First-principles data

crystal  space group  theory  result
Cr-Pd-Au compound CrPdAu6  P4/mmm  r²SCAN  DOS at EF with SOC 0.35 per eV per atom
Pd-Au-Zn compound Pd5Au2Zn2  C2/m  r²SCAN  DOS at EF with SOC 0.35 per eV per atom
Y-Hf-Rh compound Y4HfRh5  P4/mmm  r²SCAN  DOS at EF with SOC 0.50 per eV per atom; binding energy per atom relative to free atoms (SOC included) 5.74 eV per atom
FeRuPtAl  F-43m  r²SCAN  DOS at EF with SOC 0.37 per eV per atom; binding energy per atom relative to free atoms (SOC included) 5.44 eV per atom
yttrium gallium telluride Y5GaTe5  C2/m  r²SCAN+rVV10  DOS at EF with SOC 0.11 per eV per atom
Ca-Pd-Au compound Ca2Pd2Au  C2/c  r²SCAN  DOS at EF with SOC 0.27 per eV per atom
Ba6TeSe3Cl2  C2/m  r²SCAN+rVV10  DOS at EF with SOC 0.33 per eV per atom
As3P2TeY6  C2/m  r²SCAN  DOS at EF with SOC 0.17 per eV per atom
BaAgIn2Sn  Imm2  r²SCAN  DOS at EF with SOC 0.28 per eV per atom
barium iridium tin germanide BaIrSnGe2  I4mm  r²SCAN  DOS at EF with SOC 0.34 per eV per atom
hafnium gold silicide HfAuSi  Cmcm  r²SCAN  DOS at EF with SOC 0.37 per eV per atom
BBi2Zr6  P-62m  r²SCAN  DOS at EF with SOC 0.32 per eV per atom
Hf-Ti-Fe compound HfTi2Fe3  P4/mmm  r²SCAN  DOS at EF with SOC 0.22 per eV per atom; binding energy per atom relative to free atoms (SOC included) 5.02 eV per atom
thallium copper oxide Tl3CuO2  Pnnm  r²SCAN+rVV10  DOS at EF with SOC 0.007 per eV per atom
strontium gold antimonide SrAuSb  P6_3/mmc  r²SCAN+rVV10  DOS at EF with SOC 0.03 per eV per atom
Ni3O8Te  P2  r²SCAN+U  DOS at EF with SOC 0.03 per eV per atom
copper gold selenide CuAuSe3  Pnma  r²SCAN  DOS at EF with SOC 0.31 per eV per atom
titanium platinum antimonide Ti10PtSb5  I422  r²SCAN  DOS at EF with SOC 0.63 per eV per atom
mercury palladium fluoride HgPd4F12  I4/mmm  r²SCAN  DOS at EF with SOC 0.09 per eV per atom
OsAl  Pm-3m  r²SCAN  DOS at EF with SOC 0.60 per eV per atom; binding energy per atom relative to free atoms (SOC included) 6.12 eV per atom
Ca-Pt-Ga compound CaPt2Ga2  P4/nmm  r²SCAN  DOS at EF with SOC 0.41 per eV per atom
V-Ni-Pt compound VNi4Pt  F-43m  r²SCAN  DOS at EF with SOC 0.63 per eV per atom; binding energy per atom relative to free atoms (SOC included) 4.84 eV per atom
nickel gallium bismuth arsenide Ni7GaBi2As2  I4/mmm  r²SCAN  DOS at EF with SOC 0.40 per eV per atom
H2PaTe  Pmmn  r²SCAN  DOS at EF with SOC 0.13 per eV per atom